crystal, case, method, remark, defect charge q stable over the whole Si0.75Ge0.25 bandgap [e]
O vacancy with added 2 H near the interface of SiO2 on Si0.75Ge0.25(110) strained to Si, "depth in a-SiO2 = 0.3 Å, relative to interface 1", TASK, one site in one model; shallow levels aren't counted, 0.00